Formula & Functional & Minimum bond length from adsorbed-species carbon to surface ruthenium [angstrom] & Minimum bond length from adsorbed-species oxygen to surface ruthenium [angstrom] & d$_{max}$(C-C) within the adsorbate [angstrom] & Longest C–O bond in the adsorbed species [angstrom] \\
\hline
CH$_{3}$C(O)$_{2}$CHC(CH$_{3}$)O on the (10$\bar{1}$1) surface of ruthenium & rev-vdW-DF2 & 2.15 & 2.00 & 1.54 & 1.45 \\